Computed values

## gold overlayer separated from the (110) surface of GaP by 1 planes of AlP
PBEsol line-up and work functions (HSE06 valence edge cancels) results
Fermi-level pinning factor S: 0.14

## SnS, doped with 10^18.5 cm⁻³ Tl, grown at 300 °C with anion share 1
VASP (PBEsol with hybrid band edges) results
common logarithm of the number of holes per cubic centimeter: 18.57
supersaturation in energy terms: -0.362 eV

## CsCl-type MgPd
GGA-PBE results
formation energy per atom: -0.72 eV per atom

## CsPt₂Ag₃ [P6/mmm, no. 191]
GGA-PBE results
formation energy per atom: 0.14 eV per atom

## sodium-doped Cu₂O with a dopant concentration of 10^19.6 cm⁻³, annealed at 550 °C after growth at 1100 °C, an anion share of 1 and a hydrogen partial pressure of 10^−0.5 bar
VASP (PBEsol) results
remark: hydrogen from H2 or its compound with the anion, whichever gives it the lower chemical potential
acceptor ionization energy: 0.145 eV

## 3-fold coordinated V_O in HfO₂ for Δμ(O) = −1 eV
VASP (HSE06 single points, Freysoldt) results
trap depth of the first electron: 2.10 eV
ionic relaxation energy for the first excess electron: 1.30 eV
U_eff: 0.516 eV
BE: 0.000 eV

## Ca2Sc2Ru3H2 [I4/mmm], (001) surface
r²SCAN results
electron work function: 2.46 eV

## Ta-doped (10^19 cm⁻³) WS₂ alloyed with 30% WSe₂ and grown at 900 °C with an anion share of 0
VASP (PBEsol with hybrid band edges) results
remark: an upper limit
common logarithm of the compensating charge per cubic centimetre: 12

## Ba₂CuHgO₅ [P4/mmm, no. 123]
r²SCAN results
magnetization M: 0.00 μB per atom

## NaCaLaCl₆ [P3, no. 143]
r²SCAN results
formation energy per atom: -2.60 eV per atom

## SrAg₂Cl₄ [I422, no. 97]
r²SCAN results
magnetization M: 0.00 μB per atom

## TlBiCl₆ [C2/m, no. 12]
optB88-vdW results
calculated density: 4.43 g/cm3